Calculated properties

an extra Co atom in amorphous WO3, Fermi level at mid-gap; r2SCAN+rVV10 on r2SCAN geometries (remark: not checked against measurements; a learned potential made the glass); preferred charge state 2 e
SiC (F-43m), interstitial Al at the Si core of the Lomer edge dislocation, Burgers vector 1/2⟨110⟩, line along ⟨110⟩, glide plane (001), core structure: 5/7 ring, one defect per 12.3 Å of line; HSE06 on r2SCAN geometries (remark: not checked against measurements; the crystal between the cell's cores is strongly sheared); ground-state charge of the core-segregated defect with EF at the middle of the band gap 1 e; equilibrium charge state q in the bulk for EF = E_VBM + Eg/2 3 e; +3/+1 charge-state transition energy at the dislocation core, referenced to the bulk valence band edge 1.11 eV; +1/0 charge-state transition energy at the dislocation core, referenced to the bulk valence band edge 1.68 eV; 0/-1 charge-state transition energy at the dislocation core, referenced to the bulk valence band edge 2.06 eV
one excess Be atom in hydrogenated a-SiN at 20 at.% H, Fermi level at mid-gap; DD-PBE0 on r2SCAN geometries (remark: not checked against measurements; the glass is a bond-switching model; no lower charge was tried; the guest binds to a flaw of the glass in some cells); preferred charge state 0.00 e